{"compound": "Ga2InAs3", "space_group": "P63mc, #186", "method": "DFT-r2SCAN", "θD from the mean sound velocity [K]": 303.5}
{"compound": "ordered Ba0.5Ca0.5NbO3", "space_group": "P4/mmm, #123", "method": "MACE-MPA-0 (machine-learned potential)", "G_VRH [GPa]": 63.40, "isotropic Young's modulus in the Voigt–Reuss–Hill (VRH) scheme [GPa]": 169.2, "elastic constant C11 [GPa]": 321.1, "elastic constant C12 [GPa]": 102.2, "elastic constant C13 [GPa]": 90.33, "elastic constant C33 [GPa]": 321.3}
{"compound": "ReNb2WS8", "space_group": "Pmm2, #25", "method": "r2SCAN+D3(BJ)", "E_f [eV/atom]": -1.10}
{"compound": "WFe6Sr4O16", "space_group": "Fmm2, #42", "method": "DFT-r2SCAN", "maximum local spin moment [Bohr magnetons]": 3.950}
{"compound": "ScB2N3", "space_group": "Cm, #8", "method": "DFT (LDA)", "E_f [eV/atom]": -1.36}
{"compound": "HfSnPt2S8", "space_group": "C2/m", "method": "DFT-HSE06", "calculated lowest direct band-gap energy E_dir [eV]": 1.660}
{"compound": "W3CP2", "space_group": "R32, #155", "method": "DFT-PBEsol", "elastic constant C33 [GPa]": 553.8, "elastic constant C44 [GPa]": 198.2}
{"compound": "ordered SnS0.25Se0.75", "space_group": "Pmmm, #47", "method": "PET-MAD-S 1.6 (machine-learned potential)", "E_f [eV/atom]": -0.41}